Computed values

crystal & system & functional & remark & result \\
\hline
Cl substituting for Ru at the Σ5 (310)[001] symmetric tilt grain boundary in CsCl-type RuAl & substituting for Ru 2.9 Å from the boundary plane, one solute atom per 0.84 nm² & DFT-r2SCAN & not checked against measurements & energy change on moving the solute from a substitutional site in bulk RuAl to the segregation site -0.13 eV \\
Cu substituting for Al at the metastable form of the coincidence interface of RuAl(110) with O-terminated α-quartz SiO2(0001) & one solute atom per 1.26 nm², with SiO$_2$ strained 1.1% and -1% to fit a 10:6 surface-cell match at 0° rotation & DFT-r2SCAN & not checked against measurements; an idealized interface, with no sites tried inside the SiO2; the partner has distorted; the clean interface may be only metastable; may not be fully relaxed; the host has moments that may be an artifact; the interface was relaxed in a higher electronic state & min E$_{seg}$ vs. substitutional solute in bulk RuAl (E$_{seg}$ < 0: segregation favored) -0.76 eV \\
Co substituting for Al at the coincidence interface of RuAl(110) with Ti-terminated TiN(111) & substituting on the most open Al site, one solute atom per 1.64 nm², matched at 13:21 surface cells, rotated by 11.3°, TiN strained by 1.7% and -1.2% & DFT-r2SCAN & not checked against measurements; an idealized interface, with no sites tried inside the TiN & energy change on moving the solute from a substitutional site in bulk RuAl to the segregation site -0.13 eV \\